## Tl2FeCrF7 (Imma)
PBE+U results
maximum local spin moment: 3.770 Bohr magnetons

## Sr2ScMnO5F (No. 47), same cell size and shape as Sr2GaMnO5F
PBE results
maximum local spin moment: 2.296 Bohr magnetons

## Rb3Ni2F7 (No. 139)
r²SCAN results
maximum local spin moment: 1.740 Bohr magnetons

## Sc2BiFeO6 (No. 8), biaxial ε∥ = +2%, (001) plane
LAK results
maximum local spin moment: 4.030 Bohr magnetons

## CaFeSi2O6 hedenbergite, -2.25% axial strain in the [001] direction
r2SCAN+rVV10 results
remark: doubtful: the cells may be in different spin or electronic states, so their differences needn't come from the stated change
maximum local spin moment: 3.665 Bohr magnetons

## Rb2KNiF5 (No. 127)
PBE+U results
maximum local spin moment: 1.780 Bohr magnetons

## HgFeAl4Se8 (F-43m), +2.25% biaxial strain in the (001) plane
PBEsol results
maximum local spin moment: 3.251 Bohr magnetons
E_strain: 4.915 meV per atom
direction-averaged in-plane stress σip (positive for tension): 1.614 GPa

## IrMn (No. 123), -1.5% axial strain in the [110] direction
PBE results
remark: doubtful
maximum local spin moment: 1.153 Bohr magnetons

## FeNiO2 (No. 123)
PBE results
maximum local spin moment: 3.748 Bohr magnetons
energy relative to the ordered R-3m structure: -83.43 meV per atom

## ordered W0.5Mo0.5Zn6 (No. 166)
PBE results
maximum local spin moment: 0.131 Bohr magnetons

## Mn3NiF8 (No. 111)
PBEsol results
maximum local spin moment: 4.413 Bohr magnetons

## Cs3CoBr5 (No. 140), AFM stacking of FM (101) layers
PBEsol results
maximum local spin moment: 2.407 Bohr magnetons
E − E(FM start): -0.66 meV per Co atom

## Sr2SnRuO6 (I4/m)
r2SCAN+rVV10 results
maximum local spin moment: 1.521 Bohr magnetons

## Cu2FeSnS4 (No. 42), shear strain of +1.12% between the [010] and [100] directions
PBEsol results
maximum local spin moment: 2.829 Bohr magnetons
E_strain: 0.115 meV per atom
shear stress component: 0.170 GPa

## BaYCuCoO5 (No. 99), +2% axial strain in the [100] direction
PBEsol results
maximum local spin moment: 0.181 Bohr magnetons
axial stress under uniaxial loading (tensile positive): 3.850 GPa

## Ag14Co2O9 (No. 147)
PBE+U results
maximum local spin moment: 2.630 Bohr magnetons

## Na2VAlO4 (No. 12), AFM stacking of FM (001) layers
r²SCAN results
maximum local spin moment: 1.534 Bohr magnetons

## CrTaO4 (No. 63)
PBE results
maximum local spin moment: 2.791 Bohr magnetons

## La2MnO4 (No. 138)
r²SCAN results
maximum local spin moment: 4.390 Bohr magnetons

## VSSe, ultrathin sheet, in-plane strain: +0.5%, biaxial
PBE results
maximum local spin moment: 0.922 Bohr magnetons
E_strain: 0.440 meV per atom
mean in-plane stress (σxx + σyy)/2 (negative in compression): 0.594 N/m

## rutile FeF2, biaxial ε∥ = +1%, (001) plane
PBE results
remark: doubtful: it relaxed to a cell whose proportions differ from the given one's by over 8%
maximum local spin moment: 3.512 Bohr magnetons
E_strain: 1.179 meV per atom
direction-averaged in-plane stress σip (positive for tension): 1.161 GPa
measured: unstrained FeF2 (P42/mnm): ordered moment = 4 μB (for Fe, 23 K)

## BaFe2PbO6 (No. 123), biaxial ε∥ = -2.4%, (001) plane
HSE03 results
maximum local spin moment: 3.638 Bohr magnetons

## K2NiF4-type K2MnF4, +0.75% axial strain in the [110] direction
PBEsol+U results
maximum local spin moment: 4.626 Bohr magnetons
measured: unstrained K2MnF4 (K2NiF4 type, I4/mmm): ordered moment = 4.54 μB (single crystal, for Mn, 4.2 K, neutron scattering)

## GdBi (No. 225), biaxial ε∥ = -0.8%, (111) plane
PBEsol results
maximum local spin moment: 6.779 Bohr magnetons
E_strain: 1.135 meV per atom
direction-averaged in-plane stress σip (positive for tension): -0.646 GPa

## rutile MnF2
r²SCAN results
maximum local spin moment: 4.605 Bohr magnetons
measured: ordered moment = 5 μB (rutile, for Mn)

## Na2La2Mn3O10 (No. 139)
PBE+U results
maximum local spin moment: 3.250 Bohr magnetons

## Zn2NiO3 (P-3m1), -2% biaxial strain in the (0001) plane
r2SCAN+rVV10 results
maximum local spin moment: 1.625 Bohr magnetons
E_strain: 8.287 meV per atom
direction-averaged in-plane stress σip (positive for tension): -7.187 GPa

## FeVOF5 (No. 144)
r²SCAN results
maximum local spin moment: 4.270 Bohr magnetons

## FeTaO4 (No. 14), +1.2% axial strain in the [100] direction
PBE results
maximum local spin moment: 3.837 Bohr magnetons
E_strain: 0.737 meV per atom
axial stress under uniaxial loading (tensile positive): 1.946 GPa
measured: unstrained FeTaO4 (P42/mnm): ordered moment = 2.96 μB (for Fe, 77 K)

## LuFe2O4 (No. 12), biaxial ε∥ = +2%, (001) plane
HSE06 results
maximum local spin moment: 3.912 Bohr magnetons

## YCrO3 (No. 167)
PBE results
maximum local spin moment: 2.629 Bohr magnetons
measured: YCrO3 (Pnma): ordered moment = 2.96 μB (for Cr, 4.2 K)

## Li2Co3CuB (Fd-3m)
PBE results
maximum local spin moment: 0.930 Bohr magnetons